First-principles data

According to WC, CoNi3TaZr (#160) (remark: doubtful: it includes the strain energy of another functional's geometry) has an energy of mixing from ZrTaCo4 and ZrTaNi4 in the F-43m structure of -3.798 meV/atom.